r2SCAN meta-GGA run on Sc2Mo4Al3C3 (C2/c) finished: scandium 3d occupation number per atom = 1.8, band center ε_3d − EF of occupied Sc states = -2.34 eV, molybdenum 4d occupation number per atom = 5.2, band center ε_4d − EF of occupied Mo states = -3.27 eV, aluminum 3p occupation number per atom = 2.4, band center ε_3p − EF of occupied Al states = -3.23 eV
r2SCAN meta-GGA run on Li3Au (Fm-3m) finished: ε′(633 nm) = -17, dielectric loss factor ε″ at 633 nm wavelength = 4.3